DFT results

WMoO6 (Fm-3m), -2.4% biaxial strain in the (001) plane
functional: GGA-PBEsol
strain energy: 32.28 meV per atom
mean in-plane stress (negative in compression): -17.49 GPa